Computed values

| crystal | symmetry | method | B0 [GPa] |
|---|---|---|---|
| TiSi4C5 | R3m | SevenNet-l3i5 (machine-learned potential) | 175 |
| LiCe2ZnIn2 | P-6m2, no. 187 | PET-OMat-S (machine-learned potential) | 48 |